According to r2SCAN+rVV10, Zr (10-10)/HfO2 (010) (Pbca), lattice match 3 has a shortest nearest-neighbour distance across the interface of 2.17 Å and an interfacial dipole shift of -0.186 eV.
According to r2SCAN+rVV10 with HSE06 band edges, the ThS2 (001)/ThSe2 (001) heterojunction has a valence band step from ThSe2 to ThS2 of -0.801 eV and a conduction band step from ThSe2 to ThS2 of -0.204 eV.
According to r2SCAN+rVV10, I41/amd WB(001) on P63/mmc Dy(0001) has a separation work of 3.92 J m-2, a shortest nearest-neighbour distance across the interface of 2.41 Å and a contact potential difference Φ(WB) − Φ(Dy) of 1.29 eV.
According to r2SCAN+rVV10, TiAl (110)/LaCuOSe (102) (remark: this method failed a lab check: work of separation) has a separation work of 1.68 J m-2.
According to r2SCAN+rVV10, Lu2O3 (110)/Cu3TaTe4 (110) has a separation work of 0.779 J m-2, a shortest nearest-neighbour distance across the interface of 1.92 Å and an interfacial dipole shift of -0.951 eV.
According to r2SCAN+rVV10, hexagonal MoTe2 (0001)/Cu2CdSiTe4 (001) has a separation work of 0.330 J m-2, a shortest nearest-neighbour distance across the interface of 2.64 Å and an interfacial dipole shift of -0.357 eV.
According to r2SCAN+rVV10 with HSE06 band edges, monolayer HfSe2 on MoSi2(110) (remark: this method failed a lab check: a barrier's change between two contacts, against spectra) has an n-type barrier height of 0.221 eV and a p-type barrier height of 0.915 eV.
At the r2SCAN+rVV10 with HSE06 band edges level, the In6WO12 (0001)/hexagonal MoTe2 (0001) heterojunction shows a valence band step from MoTe2 to In6WO12 of -2.53 eV and a conduction band step from MoTe2 to In6WO12 of -0.0180 eV.
According to r2SCAN+rVV10, Ta2Si (101)/YPd3 (100), lattice match 2 has a separation work of 4.27 J m-2, a shortest nearest-neighbour distance across the interface of 2.31 Å and a contact potential difference Φ(Ta2Si) − Φ(YPd3) of -0.685 eV.
At the r2SCAN+rVV10 level, bilayer MnAs2Te4 (remark: this method failed a lab check: work of separation) shows an interfacial work of separation of 0.334 J m-2.
At the r2SCAN+rVV10 with HSE06 band edges level, R-3m KNdTe2(10-14) on F-43m NdPdBi(100) (remark: 4f levels left out) shows a valence band step from NdPdBi to KNdTe2 of -1.65 eV and a conduction band step from NdPdBi to KNdTe2 of -0.276 eV.
At the r2SCAN+rVV10 level, Ag (111)/Lu2WO6 (100) (remark: this method failed a lab check: work of separation) shows a separation work of 0.770 J m-2.
According to HSE06 + spin-orbit coupling, the Zn0.6875Mg0.3125O/Zn0.875Cd0.125O interface, coherently strained to (0001)-oriented In0.3125Al0.6875N (remark: this method failed a lab check: barrier for holes) has a valence band step from Zn0.875Cd0.125O to Zn0.6875Mg0.3125O of -0.316 eV.
At the r2SCAN+rVV10 level, Pm-3m FeNi3(100) on Fm-3m LuS(100) shows a separation work of 2.62 J m-2, a shortest nearest-neighbour distance across the interface of 2.44 Å and a contact potential difference Φ(FeNi3) − Φ(LuS) of 2.50 eV.
At the r2SCAN level, W3Lu on amorphous ZrO2 (remark: a learned potential made the glass; this method failed a lab check: effective work function on HfO₂) shows an effective workfunction Φ_eff of 3.59 eV.
According to r2SCAN+rVV10 with HSE06 band edges, Fm-3m Al(110) on P213 OsSi(110) (remark: this method failed a lab check: a barrier's change between two metals on one substrate) has an n-type barrier height of 0.612 eV and a p-type barrier height of 0.182 eV.